Computed values

Within r²SCANh, orthorhombic MoSb2O6 in Fmm2, no. 42 is found to have a magnetic moment of 0.00 μB per atom.
trigonal Li2ZrF6 in P-31m, no. 162 was studied in r²SCAN0, where its magnetic moment equals 0.00 μB per atom.
Within PBE, monoclinic Mn3NiP4 in Pm, no. 6 is found to have a magnetic moment of 0.00 μB per atom.
Within r²SCAN+D4, tetragonal LaMoSbO6 in P-42_1m, no. 113 is found to have a magnetic moment of 0.00 μB per atom.
rhombohedral SnI2F2 in R3, no. 146 was studied in r²SCAN+rVV10, where its magnetic moment equals 0.00 μB per atom.
Within r2SCAN, rhombohedral CoNi3Al3Si in R3, no. 146 is found to have a magnetic moment of 0.00 μB per atom.
Within PBE, tetragonal KAlF4 in P4/mbm, no. 127 is found to have a magnetic moment of 0.00 μB per atom.
hexagonal CrMnB4 in P-6m2, no. 187 was studied in PBE, where its magnetic moment equals 0.00 μB per atom.